According to r²SCAN+rVV10, regular silicon-oxygen bond near the interface of amorphous La2O3 on amorphous SiO2 (2.7 Å into the amorphous SiO2 from interface 1, total charge 0, reaction: Si-O + H2O → Si-OH + H-O) (remark: one path at one site in one model; more than one step, with one saddle converged; not checked against measurements) has a forward activation energy of 0.09 eV and an energy of the transition state relative to the final state of 1.66 eV.